Calculated properties

With PBEsol, we obtain for the (100) surface of SrRh2Sn2 in P4/nmm (4.5 Å film) a work function of 3.59 eV. Calculations on a neutral Y vacancy (3-fold site) in Y8Ge5S in I-4 (28-atom cell) with r2SCAN yield a density of states within about 0.4 eV of the Fermi level of 0.451 states/eV per atom. Calculations on a Zn$_{\mathrm{Cu}}$ center in tetragonal AuCuIn in I4mm (substituted fraction x = 1/9) with LDA yield a density of states within about 0.4 eV of the Fermi level of 0.310 states/eV per atom. With PBEsol, we obtain for Ba3CaO4 in Pm-3m (remark: doubtful: two programs disagree under PBEsol) an energy of formation of -2.63 eV/atom. With LDA, we obtain for a Br$_{\mathrm{Te}}$ center (next to 2 Cu and 2 Zr) in monoclinic Cu$_2$Te$_3$Zr in C2/m (substituted fraction x = 1/12) a density of states within about 0.4 eV of the Fermi level of 0.270 states/eV per atom. With r2SCAN, we obtain for P substituting for O (4-fold site) in TiTa3O6 in R-3 (1 in 24) a lattice constant a of 7.989 Å, a lattice constant c of 14.48 Å, a mean distance from the doped site to its 4 nearest neighbours of 2.424 Å and a change in volume per atom of 1.687 %. Calculations on a neutral V$_{\mathrm{Sr}}$ center in tetragonal Au$_4$Pd$_2$Sr in I4/mmm (calculated in a cell of 28 atoms) with r2SCAN+SOC yield a density of states within about 0.4 eV of the Fermi level of 0.428 states/eV per atom. Calculations on a Fe$_{\mathrm{Nb}}$ center in fergusonite lutetium niobate (substituted fraction x = 1/4) with r2SCAN (remark: doubtful: it includes the strain energy of another functional's geometry) yield a substitution energy of 7.55 eV. Calculations on a neutral V$_{\mathrm{As}}$ center in monoclinic As$_2$La$_6$Sb$_3$Te in C2/m (36-atom cell, chemical potentials of the pure elements) with LDA (remark: doubtful: it includes the strain energy of another functional's geometry) yield a defect formation energy of 3.76 eV. With r2SCAN+SOC, we obtain for the (100) surface of V5Ga3 in I-4m2 (9.1 Å film) (remark: doubtful: it includes the strain energy of another functional's geometry) a surface energy of 2.38 J/m2. Calculations on the (11$\bar{2}$0) facet of rhombohedral Ag$_2$GaSc$_4$Zn in R$\bar{3}$m (thickness t = 9.5 Å) with MACE-MPA-0 (machine-learned potential) yield a surface energy of 1.15 J/m2. With HSE06, we obtain for the (010) surface of CrGa2Sb2 in Ibam (5.8 Å film) a net moment of 0.59 μB/atom.